cubic Rb3TeO4F (No. 215) by r²SCAN → ΔHf -1.8 eV per atom
NaB5C (P4mm) by r²SCAN → ΔHf -0.2 eV per atom
orthorhombic SrRhSi (No. 62) by r²SCAN → ΔHf -0.7 eV per atom
tetragonal SrPt2Al2 (No. 139) by r²SCAN → ΔHf -1.1 eV per atom
tetragonal SrHF (No. 129) by r²SCAN → ΔHf -2.4 eV per atom
tetragonal BaCaHf2O6 (No. 105) by PBEsol → ΔHf -3.4 eV per atom
monoclinic LiBr3·H2O (No. 8) by r²SCAN+rVV10 → ΔHf -0.9 eV per atom
trigonal TeI (No. 164) by vdW-DF-cx → ΔHf 0.0 eV per atom; vs experimental value: TeI (α, P-1): formation enthalpy -7.91 kJ/mol (298.15 K, e.m.f.)
tetragonal NaLiBeI4 (No. 82) by r²SCAN+rVV10 → ΔHf -1.0 eV per atom
La3Au (P4/mmm) by r²SCAN → ΔHf -0.4 eV per atom
triclinic CsSnSe3 (No. 2) by r²SCAN+rVV10 → ΔHf -0.8 eV per atom
monoclinic CsAg3Te2 (No. 12) by r²SCAN+rVV10 → ΔHf -0.5 eV per atom
NaAs (P21/c) by r²SCAN → ΔHf -0.5 eV per atom; vs experimental value: NaAs (P212121): formation enthalpy -96.2 kJ/mol (single crystal, 298.15 K)
Zr3Ru2Rh4B6 (P1) by r²SCAN → ΔHf -0.7 eV per atom
orthorhombic ZrCu2Be3 (No. 65) by r²SCAN → ΔHf -0.2 eV per atom
tetragonal Li2TlDyO4 (No. 119) by r²SCAN → ΔHf -2.2 eV per atom